Computed values

Q: What does DFT-PBEsol give for CoNi4Si10 in R-3m (under uniaxial strain of -1.5% in the [0001] direction)?
A: The mean atomic volume is 13 A^3/atom.

Q: What does MACE-MPA-0 (machine-learned potential) give for CoGe2 in Cmce?
A: The mean atomic volume is 15 A^3/atom.